Crystal & System & Method & new Sn-O bond length in the product [Å] \\
\hline
hydroxylated bixbyite In₂O₃(111) (3.4 bridging OH nm⁻²) & reaction O-H* + SnCl4 → O-SnCl3* + HCl (first ligand exchange), 1.78 nm² simulation cell & r²SCAN+rVV10 & 2.05 \\